When a random substitutional alloy of SnTe0.5Sb0.5 (Fm-3m, no. 225) is calculated with r2SCAN+rVV10, the mean nearest-neighbor Sn–Te bond distance is 3.13 angstrom and the mean nearest-neighbor Sn–Sb bond distance is 3.06 angstrom.